Calculated properties

LuH2Br, sheet / hybrid DFT (HSE06) / ionization potential 5.3 eV
CuS2 [R-3m] / DFT (r2SCAN) / lattice constant a 3.655 Å / lattice constant c 13.35 Å / density 4.117 g/cm³ / mean distance to the nearest neighbour 2.162 Å / shortest distance between two atoms 2.027 Å [lab value: CuS2 (pyrite type, Pa-3): density 4.24 g/cm³]
ordered Mg0.4Zn0.6Te [I-4m2], (1 0 0) face, thickness t = 4.4 Å / hybrid DFT (HSE06) / theoretical band gap 3.2 eV
LaYInGa, (110) film, roughly 8 Å in thickness, outermost In sites occupied by Pb / hybrid DFT (HSE06) / work function 3.7 eV
B1 ThC, P(C) center, on 1 of 16 sublattice sites / hybrid DFT (HSE06) / density of states within about 0.4 eV of the Fermi level 0.225 states/eV per atom
HfZr2Ag [P4/mmm], (1 1 0) face, thickness t = 11.1 Å / hybrid DFT (HSE06) / work function 3.8 eV
Mn3FeS6 [R-3] / DFT (LDA) / density of states within about 0.4 eV of the Fermi level 0.868 states/eV per atom / spin polarisation near the Fermi level -39.29 % / largest spin moment on one atom 3.154 μB
Ba3Ga2Si2 [Immm] / r2SCAN+SOC / density of states within about 0.4 eV of the Fermi level 0.402 states/eV per atom